Computed values

Formula	Space group	Case	Theory	Remark	Result
Ge$_6$Si$_3$C	No. 8	-	optB88-vdW	-	density of states within about 0.4 eV of the Fermi level 0.056 states/eV per atom
(1 0 0) Pt$_2$Co surface	No. 139	6.7 Å film	HSE06	doubtful	work function 4.6 eV
La4YSn3	I4/mcm	(101) surface, 13.9 Å film	r2SCAN	-	density of states within about 0.2 eV of the Fermi level 1.062 states/eV per atom
ZnNiCoTi	No. 216	Pt dopant on a Co site, 1 in 8	r2SCAN	-	substitution energy -1.1 eV
alpha-BiLi	-	Sb dopant on a Bi site, 1 in 16	PBEsol	-	substitution energy 0.0 eV
Nb$_5$Ba$_2$O$_9$	No. 123	Rb dopant on a Ba site, 1 in 4	HSE06	-	substitution energy 1.8 eV
(0 0 1) Al$_3$LaO$_6$ surface	No. 15	10.9 Å film	HISS	-	calculated smallest direct gap 5.932 eV
(0 0 1) PbF$_3$ surface	No. 225	18.0 Å film	HSE06	-	surface energy 0.2 J/m²
PrCuSb2	P4/nmm	(100) surface, 6.5 Å film	MACE-MPA-0 (machine-learned potential)	-	surface energy 0.8 J/m²
GeSiN$_2$O	No. 7	Se dopant on an O site (next to 1 Ge and 1 Si), 1 in 8	r2SCAN+D3(BJ)	doubtful: it includes the strain energy of another functional's geometry	substitution energy 5.2 eV
SrCaIr2Si2	P4mm	neutral Ca vacancy, 24-atom cell	HSE06	-	density of states within about 0.4 eV of the Fermi level 0.402 states/eV per atom
(1 0 0) PtCa$_2$O$_4$ surface	No. 55	14.3 Å film	r2SCAN	-	surface energy 2.0 J/m²
(10$\bar{1}$0) InCu$_3$Au$_2$ surface	No. 189	17.0 Å film	HSE06	doubtful: the cells may differ in a second way, such as a distortion that only some of them made, so their differences needn't come from the stated change	density of states within about 0.2 eV of the Fermi level 0.238 states/eV per atom
Sc$_6$Mg$_3$O	No. 166	neutral Sc on the Mg site, 40-atom cell, from the pure elements	PBEsol	-	formation energy -0.1 eV
ScI3	-	Y substituting for Sc in a sheet, 1 in 8	PBEsol	-	ionization potential 6.2 eV
Cd$_3$PbSe$_4$	No. 6	-	optB86b-vdW	doubtful: it includes the strain energy of another functional's geometry	formation energy -0.5 eV per atom
AgLaSrSeTe$_2$	No. 63	neutral Se on the Te site, 36-atom cell	HSE06	-	largest shift of a host atom 0.103 Å
Ir$_3$MoZr$_4$	No. 139	Co dopant on an Ir site (site 2 of 2), 1 in 12	r2SCAN	-	lattice constant a 4.683 Å; lattice constant c 12.99 Å; mean distance from the doped site to its 8 nearest neighbours 2.834 Å; change in volume per atom -0.190 %
TiCoAl2	-	(11-20) film, about 8 Å thick (on the ordered crystal's own axes)	r2SCAN	doubtful: the run may have ended in a false, metastable or unconverged electronic or spin state	work function 3.7 eV
ordered AgCl$_{0.75}$Br$_{0.25}$	No. 121	Te dopant on a Cl site (site 2 of 2), 1 in 12	MS-B86bl	doubtful: it includes the strain energy of another functional's geometry	substitution energy 1.2 eV
SrCuBi	P4/nmm	-	OFR2	-	density of states within about 0.4 eV of the Fermi level 0.155 states/eV per atom
(0 1 0) Al$_3$CoTi$_4$ surface	No. 8	7.5 Å film	rev-vdW-DF2	doubtful: it includes the strain energy of another functional's geometry	surface energy 2.0 J/m²
Ba3CaTe4	Cmmm	Sb substituting for Te (next to 5 Ba and 1 Ca), 1 in 16	r2SCAN	-	lattice constant a 9.819 Å; lattice constant b 13.82 Å; lattice constant c 4.861 Å; mean distance from the doped site to its 6 nearest neighbours 3.475 Å; change in volume per atom 0.190 %
(0 0 1) PdPS surface	No. 198	11.6 Å film	LDA	-	ionization potential 5.4 eV